According to r²SCAN, Al_Zn at a c-type screw threading dislocation in ZnO (P6<sub>3</sub>mc) (b = [0001], line direction [0001], lowest-energy core found, one defect every 10.4 Å along the line) has a distance from Al to its nearest atom (in the bulk, charge +1) of 1.79 Å and a Löwdin charge of Al (in the bulk, charge +1) of 1.10 e.